Within LDA, MnFeNi2P2 [Pmn21] ([100] axis strained uniaxially by +1%) is found to have a calculated Eg of 0.00 eV.